- Cs2AgCl in Cmcm, (001) surface, 4.9 Å film: DFT-HSE06 (remark: doubtful: it includes the strain energy of another functional's geometry) surface energy 0.14 J/m²
- CaZn2AlSi (100) in I-4m2, 10.0 Å film: DFT-HSE06 (remark: doubtful: it includes the strain energy of another functional's geometry) surface energy 0.89 J/m²
- Ru2Co3 (001) in Immm, 12.6 Å film: DFT-PBEsol surface energy 3.33 J/m²
- Ca3Pt2Au (100) in Cmmm, 9.8 Å film: DFT-PBEsol surface energy 0.72 J/m²
- Pt2Ni5Ga2 (001) in C2/m, 11.0 Å film: WC (remark: doubtful: it includes the strain energy of another functional's geometry) surface energy 2.02 J/m²
- Mg3Y3Zn2Al in P-62m, (10-10) surface, 6.6 Å film: DFT (LDA) (remark: doubtful: it includes the strain energy of another functional's geometry) surface energy 1.34 J/m²
- Pb3SnSe4 (100) in I4/mmm, 6.1 Å film: DFT-PBEsol surface energy 0.16 J/m²
- SrAgBi (110) in F-43m, 7.5 Å film: DFT-HSE06 (remark: doubtful: it includes the strain energy of another functional's geometry) surface energy 0.48 J/m²
- CaMgY2 (110) in P4/mmm, 5.3 Å film: r2SCAN+SOC surface energy 0.78 J/m²
- La3RhAl3Sn2 (10-10) in P-62m, 19.3 Å film: SevenNet-0 (machine-learned potential) surface energy 0.76 J/m²
- Ti3Ir2NiInAl2 (010) in Amm2, 6.2 Å film: DFT-r2SCAN surface energy 2.74 J/m²
- FeCo6Ga3 (010) in P2_1/m, 4.0 Å film: DFT-PBEsol surface energy 1.97 J/m²